First-principles data

## rutile MgF₂, interstitial chromium (Crᵢ)
r2SCAN results
remark: this charge state isn't settled
shortest Cr–F bond length, q = +3: 1.88 Å
shortest Cr–F bond length, q = 0: 1.91 Å
shortest Cr–F bond length, q = -1: 2.13 Å